At the HSE12 level, ZnGa₄P₄S (space group R3m) shows a theoretical smallest direct gap of 2.689 eV.
According to hybrid DFT (HSE06), Pb2SnF8 (space group C2/m) has a theoretical smallest direct gap of 5.839 eV.
According to LMBJ, MgHg₂Zn₃S₆ (space group P3m1) (at 1 GPa) has a theoretical smallest direct gap of 2.097 eV.
At the DFT-PBEsol level, Pb₅SnTe₆ (space group C2/m) (+1.5% isotropic strain within the (100) plane) shows a theoretical smallest direct gap of 0.342 eV.
At the hybrid DFT (HSE06) level, digold sulfide (space group Pn-3m) (uniaxially strained by +1.6% along [111]) shows a theoretical smallest direct gap of 2.997 eV, a strain energy E_s of 0.454 meV atom⁻¹ and a uniaxial stress σ (positive in tension) of 0.374 GPa.
At the B3LYP level, CsRbHgO2 (space group I4mm) shows a theoretical smallest direct gap of 3.886 eV.
At the r2SCANh level, ordered Ge₀.₂₅Si₀.₇₅ (space group P-4m2) (+2.4% uniaxial deformation along [100], cell otherwise fixed) shows a theoretical smallest direct gap of 1.052 eV.
According to MS-PBEl, CdS (space group P63mc) (at 10 GPa) has a theoretical smallest direct gap of 1.778 eV. In experiments on CdS (sphalerite, F-43m) at ambient pressure, the band gap is 2.42 eV (298 K).
According to hybrid DFT (HSE06), CaHfN₂ (space group P4/nmm) has a theoretical smallest direct gap of 2.893 eV, a m_h* (harmonic average over directions) of 0.618 m_0, a polycrystalline shear modulus in the Voigt-Reuss-Hill approximation of 36.11 GPa, a Hill-averaged Young's modulus of 98.99 GPa, an elastic stiffness coefficient c11 of 151.1 GPa and an elastic stiffness coefficient c12 of 137.3 GPa.
At the hybrid DFT (HSE06) level, HgGeF₆ (space group R-3) shows a theoretical smallest direct gap of 4.898 eV.
According to LAK, Sc2AlN3 (space group I4/mmm) (+1% biaxial strain in the (001) plane) has a theoretical smallest direct gap of 1.061 eV.
At the M08-HX level, ordered In₀.₂₅Ga₀.₇₅P₀.₂₅Sb₀.₇₅ (space group Pmm2) (remark: doubtful) shows a theoretical smallest direct gap of 2.793 eV.
According to hybrid DFT (HSE06), Sr2CdSe2F2 (space group P-4m2) (on the lattice of Ba2CdSe2F2) has a theoretical smallest direct gap of 2.401 eV.
According to B3PW91, Rb₃SbTe₃ (space group R3m) has a theoretical smallest direct gap of 2.164 eV.
At the hybrid DFT (HSE06) level, Na₃H₂F (space group P-3m1) shows a theoretical smallest direct gap of 5.930 eV.
At the hybrid DFT (HSE06) level, CsSrBiBr₆ (space group P312) (-1.6% isotropic strain within the (11-20) plane) shows a theoretical smallest direct gap of 4.476 eV.